eitelite MgNa<sub>2</sub>C<sub>2</sub>O<sub>6</sub>, Li<sub>Na</sub>, 1 of 8 replaced | r2SCAN | a 4.897 Å | lattice constant c 16.28 Å | average distance from the dopant site to its 6 nearest neighbors 2.381 Å | relative change in mean atomic volume -0.398 %
La3AgSiS7 (P63), P substituting for S (site 1 of 3), 3.57% P | PBE | a 10.48 Å | lattice constant c 5.856 Å | mean distance between the dopant and the closest atom 2.183 Å | relative change in mean atomic volume 0.216 %
trigonal Se (P3<sub>1</sub>21, trigonal), As<sub>Se</sub>, 1 of 27 replaced | r2SCAN+D3(BJ) | a 4.260 Å | lattice constant c 5.034 Å | average distance from the dopant site to its 2 nearest neighbors 2.421 Å | relative change in mean atomic volume -3.171 %
trigonal WTaN<sub>2</sub> (P3m1, trigonal) | PBEsol | a 3.029 Å | lattice constant c 6.154 Å | mass density 13.34 g cm⁻³ | mean nearest-neighbour (NN) spacing 1.961 Å | shortest nearest-neighbor distance 1.941 Å